| formula | space group | system | method | remark | result |
|---|---|---|---|---|---|
| ordered InTe0.5Se0.5 | P63mc, no. 186 | 2D sheet, 2 layers | LDA | - | electron effective mass 0.14 mₑ |
| As3 Ba4 F4 P1 Ru4 | I4mm, no. 107 | - | PET-MAD-S 1.6 (machine-learned potential) | - | Voigt–Reuss–Hill shear modulus 37.77 GPa; polycrystalline Young's modulus (Hill) 95.88 GPa; highest Γ-point phonon frequency of the simulation cell 355.8 1/cm; mixing enthalpy with respect to P4/nmm BaRuPF and P4/nmm BaRuAsF -2.292 meV per atom; Hill-averaged Poisson ratio 0.269; v_L (polycrystal) 4.273 km s⁻¹ |
| Cu5 Rh1 | P4/mmm, no. 123 | (1 1 0)-oriented surface, 11.0 Å film | HSE06 | doubtful: it includes the strain energy of another functional's geometry | surface formation energy 1.57 J/m² |
| Mn4 Ru1 Ti5 | P4/mmm, no. 123 | - | PBEsol | - | net spin moment 0.22 μB/atom |